Calculated properties

crystal, space group, system, functional, remark, result
Fe6CoPt2Rh, P4mm, -, SevenNet-0 (machine-learned potential), -, elastic tensor component C44 54.45 GPa; Hill-averaged Poisson ratio 0.207; longitudinal sound speed in the polycrystalline material 3.049 km/s; vt (polycrystal) 1.853 km/s; Debye characteristic temperature from elastic data 260.9 K
CdCoC4N4Se4, I-4, -, MACE-MPA-0 (machine-learned potential), doubtful: it relaxed to a cell whose proportions differ from the given one's by over 8%, elastic tensor component C44 2.50 GPa; Hill-averaged Poisson ratio 0.207; longitudinal sound speed in the polycrystalline material 1.644 km/s; vt (polycrystal) 0.999 km/s; Debye characteristic temperature from elastic data 110.8 K
tetragonal Fe3CoMnNi, P4mm, -, PET-OMat-S (machine-learned potential), -, elastic tensor component C44 109.9 GPa; Hill-averaged Poisson ratio 0.366
hexagonal Mn4HgGaC2, P-6m2, -, MACE-MPA-0 (machine-learned potential), -, elastic tensor component C44 58.83 GPa; Hill-averaged Poisson ratio 0.255; longitudinal sound speed in the polycrystalline material 4.910 km/s; vt (polycrystal) 2.817 km/s; Debye characteristic temperature from elastic data 408.1 K
tetragonal Ru2RhCo4Ni, P4/mmm, -, rVV10, doubtful, elastic tensor component C44 169.2 GPa; MAE per atom (> 0 for easy axis) -0.070 meV per atom; MAE density (easy axis if positive) -0.919 MJ/m³; mL (most magnetic element) 0.056 μ_B; Hill-averaged Poisson ratio 0.263; longitudinal sound speed in the polycrystalline material 6.145 km/s
tetragonal ZrNbPt12Sb2, I4/mmm, -, PET-OMat-S (machine-learned potential), -, elastic tensor component C44 64.56 GPa; Hill-averaged Poisson ratio 0.379; longitudinal sound speed in the polycrystalline material 3.818 km/s; vt (polycrystal) 1.686 km/s; Debye characteristic temperature from elastic data 221.6 K
trigonal AgScSe2, P3m1, -, PET-MAD-S 1.6 (machine-learned potential), -, elastic tensor component C44 5.99 GPa; Hill-averaged Poisson ratio 0.394; longitudinal sound speed in the polycrystalline material 3.860 km/s; vt (polycrystal) 1.616 km/s; Debye characteristic temperature from elastic data 189.0 K
trigonal Ni5Al3, P3m1, -, PET-OMat-S (machine-learned potential), -, elastic tensor component C44 47.75 GPa; Hill-averaged Poisson ratio 0.337; longitudinal sound speed in the polycrystalline material 5.847 km/s; vt (polycrystal) 2.900 km/s; Debye characteristic temperature from elastic data 420.7 K
tetragonal AgLiAl2Te4, I-4, -, PET-OMat-S (machine-learned potential), -, elastic tensor component C44 20.57 GPa; Hill-averaged Poisson ratio 0.311; longitudinal sound speed in the polycrystalline material 3.432 km/s; vt (polycrystal) 1.796 km/s; Debye characteristic temperature from elastic data 190.4 K
rhombohedral ordered HgSe0.5Te0.5, R3m, -, Stillinger-Weber (force field), -, elastic tensor component C44 14.58 GPa; Hill-averaged Poisson ratio 0.345; longitudinal sound speed in the polycrystalline material 2.877 km/s; vt (polycrystal) 1.400 km/s; Debye characteristic temperature from elastic data 149.3 K
tetragonal LiAg6Al, P4/mmm, -, SevenNet-l3i5 (machine-learned potential), -, elastic tensor component C44 27.36 GPa; Hill-averaged Poisson ratio 0.379; longitudinal sound speed in the polycrystalline material 3.681 km/s; vt (polycrystal) 1.627 km/s; Debye characteristic temperature from elastic data 211.8 K
tetragonal V8Ge, I4/mmm, -, SevenNet-0 (machine-learned potential), -, elastic tensor component C44 20.75 GPa; Hill-averaged Poisson ratio 0.416
hexagonal TlCuSe, P63/mmc, -, PET-OMAD-S (machine-learned potential), -, elastic tensor component C44 15.13 GPa; Hill-averaged Poisson ratio 0.352; longitudinal sound speed in the polycrystalline material 2.849 km/s; vt (polycrystal) 1.361 km/s; Debye characteristic temperature from elastic data 160.7 K
KUF6, R-3, -, HSE06 hybrid DFT, doubtful, elastic tensor component C44 4.16 GPa; Hill-averaged Poisson ratio 0.302; longitudinal sound speed in the polycrystalline material 1.856 km/s; vt (polycrystal) 0.988 km/s; Debye characteristic temperature from elastic data 125.9 K
hexagonal Y3Ni2MnAl3, P-62m, -, SevenNet-0 (machine-learned potential), -, elastic tensor component C44 36.03 GPa; Hill-averaged Poisson ratio 0.370; longitudinal sound speed in the polycrystalline material 4.516 km/s; vt (polycrystal) 2.051 km/s; Debye characteristic temperature from elastic data 260.9 K
MgSc2Rh, P4/mmm, on the lattice of MgSc2Co, PET-OMat-S (machine-learned potential), -, elastic tensor component C44 53.21 GPa; Hill-averaged Poisson ratio 0.327; longitudinal sound speed in the polycrystalline material 4.079 km/s; vt (polycrystal) 2.068 km/s; Debye characteristic temperature from elastic data 255.9 K
tetragonal Zr4FeGa, P4/mcc, -, PET-OMat-S (machine-learned potential), -, elastic tensor component C44 52.03 GPa; Hill-averaged Poisson ratio 0.320; longitudinal sound speed in the polycrystalline material 4.661 km/s; vt (polycrystal) 2.396 km/s; Debye characteristic temperature from elastic data 295.6 K
GaB2NSb2, P3m1, -, PET-MAD-S 1.6 (machine-learned potential), -, elastic tensor component C44 55.50 GPa; Hill-averaged Poisson ratio 0.221; longitudinal sound speed in the polycrystalline material 5.740 km/s; vt (polycrystal) 3.435 km/s; Debye characteristic temperature from elastic data 446.9 K
trigonal Hf3ScP4, P3m1, -, PET-OMAD-S (machine-learned potential), -, elastic tensor component C44 121.3 GPa; Hill-averaged Poisson ratio 0.272; longitudinal sound speed in the polycrystalline material 5.260 km/s; vt (polycrystal) 2.942 km/s; Debye characteristic temperature from elastic data 374.1 K
tetragonal Nb3W2, I4/mmm, -, PET-MAD-S 1.6 (machine-learned potential), -, elastic tensor component C44 44.48 GPa; Hill-averaged Poisson ratio 0.358; longitudinal sound speed in the polycrystalline material 4.151 km/s; vt (polycrystal) 1.952 km/s; Debye characteristic temperature from elastic data 253.0 K
Al2FeCu2, I4/mmm, -, MACE-MPA-0 (machine-learned potential), -, elastic tensor component C44 115.4 GPa; Hill-averaged Poisson ratio 0.286; longitudinal sound speed in the polycrystalline material 6.299 km/s; vt (polycrystal) 3.451 km/s; Debye characteristic temperature from elastic data 496.9 K
HgB2GeO6, R-3, -, MACE-MPA-0 (machine-learned potential), -, elastic tensor component C44 17.07 GPa; Hill-averaged Poisson ratio 0.359; longitudinal sound speed in the polycrystalline material 5.413 km/s; vt (polycrystal) 2.541 km/s; Debye characteristic temperature from elastic data 389.5 K
tetragonal ordered Mg0.5Cd0.5Te, P4/mmm, -, MACE-MPA-0 (machine-learned potential), -, elastic tensor component C44 18.71 GPa; Hill-averaged Poisson ratio 0.298; longitudinal sound speed in the polycrystalline material 3.498 km/s; vt (polycrystal) 1.878 km/s; Debye characteristic temperature from elastic data 205.2 K
tetragonal Fe5Co2Ni, I4/mmm, -, EAM (force field), -, elastic tensor component C44 119.8 GPa; Hill-averaged Poisson ratio 0.330; longitudinal sound speed in the polycrystalline material 5.592 km/s; vt (polycrystal) 2.817 km/s; Debye characteristic temperature from elastic data 416.7 K